First-principles data

Compound	Symmetry	Theory	Result
rhombohedral F6GaKTl2	R-3, rhombohedral	PBEsol	ρ 6.17 g/cm3
monoclinic Ag2NbO6Ru	C2, monoclinic	r2SCAN	calculated E_g (direct) 1.04 eV
Cu4NiTiSe4	I-4	HSE06	calculated E_g (direct) 1.39 eV
InGaTe2	Cm	DD-r2SCANH with spin-orbit coupling	excess of the smallest direct bandgap over the fundamental bandgap at the DD-r2SCANH level 0.06 eV